Calculated properties

Q: What does r²SCAN+rVV10 give for B$_3$F$_{12}$K$_2$Na in #198?
A: The computed minimum direct energy gap is 8.65 eV.

Task: estimate the r²SCAN+rVV10 result for CdK$_4$P$_2$ in #166 (element: K).
Answer: lowest phonon frequency among zone-center optical and cell-doubling modes (dispersion-corrected r2SCAN) 29 cm^-1

Task: estimate the r²SCAN+D4 result for demicheleite-(Br) (BiBrS).
Answer: interchain binding energy 295 meV/Å

Task: estimate the PBE result for YSiI in P-3m1.
Answer: ΔH$_f$ -1.05 eV atom⁻¹

Q: What does r²SCAN+rVV10 give for ordered W$_{0.5}$Mo$_{0.5}$O$_3$ in #146?
A: The frequency of the lowest-lying optical mode is 92 cm^-1 and the ω$_{max}$(Γ) with LO–TO splitting is 1039 cm^-1.

Task: estimate the isotropic Eliashberg theory in r²SCAN result for Ac$_3$Au$_2$Rh$_2$ in #65.
Answer: superconducting critical temperature T$_c$ (isotropic Migdal–Eliashberg, r2SCAN) 1.3 K

Task: estimate the PBEsol result for AlCTi$_2$ MAX phase.
Answer: smallest principal value of the phonon-limited resistivity tensor at room temperature 8.47 μΩ·cm, ratio of the largest to the smallest principal resistivity 4.04, phonon-limited electrical resistivity at 77 K from the Ziman formula 0.68 μΩ·cm, temperature coefficient of the phonon-limited resistivity at room temperature 0.448 % per K, Drude scattering time τ at room temperature 29.8 fs and ħω_p (PBEsol) 3.81 eV

Task: estimate the r2SCAN result for ordered Ta$_{0.5}$Nb$_{1.5}$O$_5$ in #1.
Answer: static ε$_r$ 35.2

Task: estimate the r2SCAN result for Na2SbH in Cmcm.
Answer: cell volume per atom 26.0 Å³ per atom

Task: estimate the HSE06+D3 result for Br$_6$SbY in #146.
Answer: net magnetization 0.00 Bohr magnetons per atom

Task: estimate the HSE06 result for Lu$_2$O$_6$Te in #136.
Answer: static ε$_r$ 12.4

Q: What does Pollmann-Büttner model on r²SCAN, with the ions' screening give for AlAsO$_4$ in #65?
A: The direct exciton binding energy including phonon screening is 0.0574 eV and the direct exciton radius a$_X$ (lattice polarisation included) is 10.3 angstrom.

Q: What does HSE06 give for NaCu2VO4 in I-42m?
A: The computed minimum direct energy gap is 2.18 eV.

Task: estimate the r2SCAN result for CuGa$_3$La in #107.
Answer: ΔH$_f$ -0.61 eV atom⁻¹

Task: estimate the r²SCAN+rVV10 result for Sb$_2$Te$_3$ in #164.
Answer: D$_{calc}$ 6.23 g/cm³, decomposition energy ΔE$_d$ (compound minus competing phases) -32 meV/atom and E$_{coh}$ per atom 2.75 eV atom⁻¹
When Sb2Te3 (R-3m) is measured, the cohesive energy is 2.53 eV per atom (heats of formation). When Sb2Te3 (tetradymite, R-3m) is measured, the density is 6.44 g/cm³.

Q: What does r²SCAN, of the electrons alone, at long wavelengths give for Rb2LiGaF6 in Fm-3m?
A: The optical index n is 1.480 and the birefringence magnitude is 0.000.

Task: estimate the r²SCAN, for the best-conducting or the mean polarisation result for BK$_2$Pt$_2$ in #108.
Answer: lowest plasmon excitation energy (polarization-averaged or polarized along the best-conducting direction) 1.09 eV

Task: estimate the r²SCAN+rVV10 result for Zn$_4$Si$_2$O$_7$(OH)$_2$·H$_2$O in #44.
Answer: D$_{calc}$ 3.52 g/cm³, decomposition energy ΔE$_d$ (compound minus competing phases) 17 meV/atom and E$_{coh}$ per atom 4.62 eV atom⁻¹
In experiments on it, the density is 3.45 g/cm³ (hemimorphite, mineral specific gravity).

Q: What does r2SCAN give for Ni2H in R-3m?
A: The D$_{calc}$ is 8.12 g/cm³, the decomposition energy ΔE$_d$ (compound minus competing phases) is 69 meV/atom, the E$_{coh}$ per atom is 3.82 eV atom⁻¹ and the density of states at the Fermi level is 0.66 per eV per atom.

Q: What does r²SCAN+rVV10 with independent particles and r²SCAN+rVV10's gap, where absorption reaches 1 per μm give for As$_2$BaNa$_4$ in #166 (remark: by direct transitions alone, 0.06 eV above the indirect gap)?
A: The photon energy at α = 1 × 10⁴ cm⁻¹ is 1.20 eV.

Task: estimate the r²SCAN+rVV10 result for BaCrO$_3$ in #123.
Answer: computed electronic band gap 0.06 eV

Q: What does r2SCAN give for B$_3$LiN$_6$Sr$_4$ in #229?
A: The net magnetization is 0.00 Bohr magnetons per atom.

Q: What does PBEsol give for BaCu4Se3 in Cmcm?
A: The computed electronic band gap is 0.10 eV.

Q: What does Boltzmann equation in PET-MAD, on a structure that the potential relaxed and DFT didn't give for BiRb$_3$S$_4$ in #161 (temperature: 300)?
A: The mean phonon thermal conductivity κ$_{ph}$ at room temperature from the Peierls-Boltzmann equation with a learned interatomic potential is 0.29 W/m-K, the lattice thermal conductivity along the most conductive direction at room temperature from the Boltzmann transport equation with a machine-learned potential is 0.30 W/m-K, the min. principal κ$_L$ (300 K, BTE, MLIP) is 0.29 W/m-K, the κ$_L$ anisotropy (max/min) at room temperature from the phonon BTE with an ML potential is 1.03, the average isotopically pure lattice thermal conductivity at room temperature (BTE, machine-learning potential) is 0.30 W/m-K and the avg. phonon linewidth/frequency (300 K, BTE, ML potential) is 7.9 %.

Task: estimate the HSE06 result for GeMg$_3$S$_4$ in #160.
Answer: computed minimum direct energy gap 0.53 eV and D$_{calc}$ 3.12 g/cm³

Q: What does r2SCAN give for Cs2LiH3 in P4/mmm?
A: The D$_{calc}$ is 3.31 g/cm³, the decomposition energy ΔE$_d$ (compound minus competing phases) is 105 meV/atom and the E$_{coh}$ per atom is 1.89 eV atom⁻¹.

Task: estimate the r2SCAN result for BGe$_3$N$_3$O$_3$ in #176.
Answer: ΔH$_f$ -1.09 eV atom⁻¹

Q: What does optB86b-vdW give for GeTeTi in #129?
A: The net magnetization is 0.00 Bohr magnetons per atom.

Q: What does r2SCAN give for NbO$_4$Sb in #15?
A: The ΔH$_f$ is -2.29 eV atom⁻¹.

Q: What does r²SCAN+rVV10 give for F$_3$O$_4$PSn$_3$ in #146 (remark: with a line 92% as strong at 262 cm⁻¹)?
A: The dominant Raman peak position (120–400 cm⁻¹ window) is 381 cm^-1.

Q: What does HSE06 give for CuIn$_2$LiS$_4$ in #82?
A: The ΔH$_f$ is -0.85 eV atom⁻¹.

Q: What does r2SCAN give for Bi$_3$Hf$_2$NiZr$_3$ in #193?
A: The cell volume per atom is 21.6 Å³ per atom.